crystal	space group	method	lowest q = 0 optical phonon frequency ν$_{opt}$ (minus sign if imaginary) [cm-1]	lattice contribution to the thermal conductivity normal to the c axis at 300 K [W/m-K]
Cd2HgZnTe4	P-4m2	r²SCAN	20.50	1.742